Calculated properties

compound, symmetry, case, theory, remark, result
Co2PtGeSi2, P4/mmm, -, r2SCAN meta-GGA, -, N(E) within ~0.2 eV of EF 0.604 states/eV per atom
MgHg3Se3Te, P3m1, under biaxial strain of -3% in the (11-20) plane, PET-MAD-S 1.6+D3(BJ) (machine-learned potential), -, V/N 29.1 A^3/atom
Y6ScGaN8, P2/m, -, r2SCAN-L, -, V/N 13.6 A^3/atom
NbV3CN3, P3m1, -, PET-OMat-S (machine-learned potential), -, V/N 9.5 A^3/atom
Fe3Co3Cu4, P3m1, -, vdW-DF2, doubtful: it includes the strain energy of another functional's geometry, formation energy from the elements 0.13 eV atom⁻¹
InGaAlTe4, P-421m, "P-4 chemical order, 33% hetero-pairs", vdW-DF2, doubtful: it includes the strain energy of another functional's geometry, formation energy from the elements -0.29 eV atom⁻¹
Sc4CoAg2Ga, R-3m, -, DFT (PBEsol), -, lowest ω_opt(Γ) (< 0 if imaginary) 62.87 1/cm
cubic perovskite calcium ruthenium trioxide, -, -, optB88-vdW, -, net spin moment 0.28 Bohr magnetons per atom